V$_{2}$Pt$_{2}$SSe$_{7}$ (space group #156); MACE-MPA-0 (machine-learned potential) (remark: doubtful: it includes the strain energy of another functional's geometry); formation energy: -0.48 eV per atom
BaY2Zr (space group P-6m2); PBEsol; formation energy: 0.22 eV per atom